Formula  Space group  Case  Method  Single-atom spring constant k_max along the stiffest direction with all other atoms clamped [eV/Å²]  on-site force constant along the intermediate principal axis (all other atoms fixed) [eV/Å²]  Lowest eigenvalue of the single-atom Hessian (all other atoms frozen) [eV/Å²]
cubic yttria  -  (Si_{Y} + V_{O}) complex, charge -3, C1 symmetry, atom: the defect's Si, with 1 O and 4 Y as neighbours  DFT (r2SCAN)  19.7  5.43  4.16
h-BN  P63/mmc  C on B's site next to Mg on B's site, at the measured lattice, charge 0, C1 symmetry, atom: the defect's C, with 3 N as neighbours  DFT (r2SCAN)  73.4  54.8  21.3